When HgFeHF₆ (#1) is calculated with r2SCAN+U shifted to the HSE06 gap, the refractive index at 589 nm (at 45° from c) is 1.60, the refractive index at 589 nm (at 36° from a) is 1.61 and the refractive index at 589 nm (at 46° from c) is 1.66.
We ran r2SCAN+rVV10 shifted to the HSE06 gap on K₂Y₂SnS₆ (#12) and found that its refractive index at 589 nm (perpendicular to the ab plane) is 2.19, its refractive index at 589 nm (along b) is 2.46 and its refractive index at 589 nm (along a) is 2.46.
We ran r2SCAN+U shifted to the HSE06 gap on MnInVF₆ (#5) and found that its refractive index at 589 nm (at 43° from c) is 1.61, its refractive index at 589 nm (along b) is 1.65 and its refractive index at 589 nm (at 43° from a) is 1.66.
When Tl₂ReBr₂F₄ (#12) is calculated with r2SCAN+rVV10 shifted to the HSE06 gap, the refractive index at 589 nm (at 24° from c) is 1.93, the refractive index at 589 nm (along b) is 2.01 and the refractive index at 589 nm (at 21° from a) is 2.19.
When C₉H₂₇Si₃Sn (#155) is calculated with r2SCAN+rVV10 shifted to the HSE06 gap, the refractive index at 589 nm (across c) is 1.69 and the refractive index at 589 nm (along c) is 1.72.
We ran r2SCAN shifted to the HSE06 gap on NaAgTc₂O₈ (#164) and found that its refractive index at 589 nm (across c) is 2.17 and its refractive index at 589 nm (along c) is 2.10.
When SmBr₂F (#160) is calculated with r2SCAN+rVV10 shifted to the HSE06 gap, the refractive index at 589 nm (across c) is 1.95 and the refractive index at 589 nm (along c) is 1.94.
We ran r2SCAN shifted to the HSE06 gap on 2H-AgInO₂ (#194) and found that its refractive index at 589 nm (across c) is 2.26 and its refractive index at 589 nm (along c) is 2.17.
When CaYAgTe3 (C2/m) is calculated with r2SCAN+rVV10 shifted to the HSE06 gap, the refractive index at 589 nm (at 36° from a) is 3.34, the refractive index at 589 nm (along b) is 3.47 and the refractive index at 589 nm (at 48° from c) is 3.58.
When SnGe4Te4Se (R3m) is calculated with r2SCAN+rVV10 shifted to the HSE06 gap, the refractive index at 589 nm (across c) is 5.62 and the refractive index at 589 nm (along c) is 6.23.
We ran r2SCAN+rVV10 shifted to the HSE06 gap on AgAuGa₂Te₄ (#82) and found that its refractive index at 589 nm (across c) is 4.24 and its refractive index at 589 nm (along c) is 4.11.
When Ca₂BiTaO₆ (#148) is calculated with r2SCAN shifted to the HSE06 gap, the refractive index at 589 nm (across c) is 2.27 and the refractive index at 589 nm (along c) is 2.24.
When PtSc7Cl12 (R-3) is calculated with r2SCAN shifted to the HSE06 gap, the refractive index at 589 nm (across c) is 2.85 and the refractive index at 589 nm (along c) is 1.63.
When Y₂Cu₂O₂SeS (#99) is calculated with r2SCAN shifted to the HSE06 gap, the refractive index at 589 nm (across c) is 2.74 and the refractive index at 589 nm (along c) is 2.59.
We ran r2SCAN+rVV10 shifted to the HSE06 gap on LiPbI₃ (#11) and found that its refractive index at 589 nm (at 6° from a) is 2.32, its refractive index at 589 nm (nearly perpendicular to the ab plane) is 2.38 and its refractive index at 589 nm (along b) is 2.42.
We ran r2SCAN+rVV10 shifted to the HSE06 gap on NiSiSe₃ (#12) and found that its refractive index at 589 nm (at 10° from a) is 2.65, its refractive index at 589 nm (nearly perpendicular to the ab plane) is 2.95 and its refractive index at 589 nm (along b) is 3.14.
When CaZrGeO5 (C2/c) is calculated with r2SCAN shifted to the HSE06 gap, the refractive index at 589 nm (nearly perpendicular to the bc plane) is 1.84, the refractive index at 589 nm (along b) is 1.87 and the refractive index at 589 nm (at 4° from c) is 1.90.
We ran r2SCAN+rVV10 shifted to the HSE06 gap on LiCl₂ (#2) and found that its refractive index at 589 nm (at 25° from a) is 1.61, its refractive index at 589 nm (at 46° from b) is 1.62 and its refractive index at 589 nm (at 24° from c) is 2.27.
When LiFe(SeO₄)Cl (#11) is calculated with r2SCAN+U shifted to the HSE06 gap, the refractive index at 589 nm (along c) is 1.80, the refractive index at 589 nm (along b) is 1.82 and the refractive index at 589 nm (along a) is 1.87.
We ran r2SCAN+rVV10 shifted to the HSE06 gap on Cs₂NaLuAs₂ (#72) and found that its refractive index at 589 nm (along a) is 2.64, its refractive index at 589 nm (along b) is 2.72 and its refractive index at 589 nm (along c) is 2.94.
We ran r2SCAN+U+rVV10 shifted to the HSE06 gap on MnCl₄ (#13) and found that its refractive index at 589 nm (at 10° from a) is 2.38, its refractive index at 589 nm (along b) is 3.08 and its refractive index at 589 nm (at 29° from c) is 3.06.
We ran r2SCAN+rVV10 shifted to the HSE06 gap on Cs₃KAg₂As₂ (#6) and found that its refractive index at 589 nm (at 34° from a) is 2.68, its refractive index at 589 nm (at 51° from c) is 3.37 and its refractive index at 589 nm (along b) is 3.66.
We ran r2SCAN+rVV10 shifted to the HSE06 gap on C₁₀H₈O₄ (#2) and found that its refractive index at 589 nm (nearly perpendicular to the bc plane) is 1.51, its refractive index at 589 nm (at 27° from b) is 1.96 and its refractive index at 589 nm (at 42° from c) is 2.31.
When LiLa₄AgO₈ (#65) is calculated with r2SCAN shifted to the HSE06 gap, the refractive index at 589 nm (along a) is 2.35, the refractive index at 589 nm (along b) is 2.04 and the refractive index at 589 nm (along c) is 2.35.